formula  symmetry  theory  result
Ba5Mg4In intermetallic  P4/mmm, No. 123  r2SCAN meta-GGA  enthalpy of formation -0.15 eV atom⁻¹
Ti2Sc4Si3C3  C2/c, No. 15  r2SCAN meta-GGA  main component Vzz of the EFG tensor at Ti 1.23 ×10²¹ V/m²; Ti quadrupolar asymmetry parameter ηQ 0.07; Ti NQCC (absolute value) 7.33 MHz; highest-frequency Ti NQR line 1.57 MHz
ZnRu2(NH3)6Br7  P21/m  r2SCAN+rVV10  1s-projected electron count per H site in the occupied bands 0.5; VBM-referenced center of mass of the occupied H 1s partial DOS -8.20 eV; 4p-projected electron count per Br site in the occupied bands 5.5; VBM-referenced center of mass of the occupied Br 4p partial DOS -2.82 eV
Y4SbSe2  Cmcm  r2SCAN+rVV10  spectral position of the reflectivity minimum 430 nm; minimum reflectance of the dip 27 %